Calculated properties

MgAu4Sn (space group F-43m); DFT-r2SCAN (remark: without LO-TO splitting); highest zone-center phonon: 217 cm⁻¹
GePb2 (space group #156); HISS; calculated band gap: 0.0 eV